DFT results

compound; space group; case; functional; remark; result; measured
CsNiO₂; C2/m; temperature: 300; r²SCAN+U; -; "Γ_4ph/Γ_total of heat-carrying phonons at room temperature (r2SCAN+U, BTE) 20.0 %; phonon mean free path at 50% cumulative lattice thermal conductivity at room temperature (BTE, r2SCAN+U) 8.5 nm"; -
K₂CdSnTeSeS₂; P1; -; r²SCANh; -; "calculated min. direct gap 2.70 eV; calculated Eg (with SOC) 2.55 eV; volumetric mass density 4.13 g/cm^3; signed distance to the hull of all other phases (positive above) 19 meV atom⁻¹"; -
NF₃ (nitrogen(III) fluoride); R-3; -; r²SCAN+rVV10; -; V/N 13.5 Å3/atom; -
LiGeBS4; I-4; temperature: 300, grain: 20; DFT-HSE06; -; lattice thermal cond. κ_latt ∥ c (T = 300 K, HSE06, Boltzmann eq.) 14.12 W/(m·K); -
Bi₄Te₅S; R-3m; temperature: 300, bands: hse06, carriers: electrons, doping: 19; AMSET without the carriers' screening of phonons (r²SCAN's bands fitted to HSE06's, with spin-orbit coupling); -; "AMSET thermopower at n = 10¹⁹ cm⁻³ and T = 300 K -155 μV/K; peak n-type thermoelectric power factor S²σ at room temperature along the most favorable axis, from AMSET 8.5 μW/(cm K²); n-type power factor anisotropy at room temperature (AMSET, best-axis peak over worst-axis value at the same doping) 23.1"; -
Cs₅SnAs₂P; P2₁/c; -; r²SCAN+rVV10; -; formation energy from the elements -0.57 eV/atom; -
TaSi₂ (tantalum disilicide); Fddd; -; r²SCAN, from the Fermi surface; -; mean plasma frequency 3.97 eV; TaSi2 (P6222): plasma energy = 3.45 eV (optical)
Cs₇O₂I₃ (010); Cmmm; -; r²SCAN+rVV10; -; ionisation energy 2.70 eV; -
MgZrSb; P4/nmm; spin-orbit: if heavy; the Boltzmann equation for a metal (r²SCAN, scaled by Ziman's formula, with PBEsol's spin-orbit correction); -; Ziman resistivity ρe-ph at T = 77 K (r²SCAN plus SOC correction, if any) 2.23 μΩ-cm; -
MgMnO2; R-3m; (10-14) surface; r²SCAN+U; -; E_surf 0.91 J/m^2; -
CsCu₃O₂; P-3m1; temperature: 600, bands: hse06, carriers: holes, doping: 19; AMSET without the carriers' screening of phonons (r²SCAN's bands fitted to HSE06's, with spin-orbit coupling); -; "Seebeck coefficient calculated with AMSET at 600 K and a hole concentration of 10¹⁹ cm⁻³ 507 μV/K; maximum p-type power factor at 600 K from AMSET 4.9 μW/(cm K²); peak thermoelectric power factor (PF) for holes along the most favorable axis calculated with AMSET at 600 K 7.4 μW/(cm K²); AMSET p-type PF_best/PF_worst at 600 K and the optimal doping for the best axis 818.0; p-type zT_max at 600 K for an assumed κ_lat 0.24"; -
Zn8TeSe7; F-43m; -; DFT-HSE06; -; V/N 23.9 Å3/atom; -
PrRhO₃; Pnma; -; DFT-HSE06; 4f levels left out; calculated min. direct gap 2.21 eV; -
Mn₂Co; I4/mmm; -; DFT-r2SCAN; -; V/N 12.6 Å3/atom; -
MgSnN2; P-4m2; temperature: 300; Boltzmann equation in PET-MAD, on a structure that the potential relaxed and DFT didn't; -; "off-diagonal fraction κOD/κL at room temperature (phonon Boltzmann transport, MLFF) 0.08 %; relative contribution of four-phonon processes to the scattering of heat-carrying modes at room temperature, from the Boltzmann transport equation with a machine-learned potential 2.9 %; cutoff MFP giving half of the total lattice thermal conductivity at room temperature by the BTE with a machine-learned force field 182.4 nm; lattice thermal conductivity κa at room temperature (Boltzmann transport, ML potential) 91.88 W/(m·K); κ_lat along the b axis at room temperature from the phonon Boltzmann equation with a machine-learned potential 91.88 W/(m·K); c-axis κ_lat at room temperature from Boltzmann transport with a machine-learned force field 55.53 W/(m·K)"; -
MgMn₄S₅; I4/mmm; -; DFT-HSE06; -; calculated energy band gap 3.02 eV; -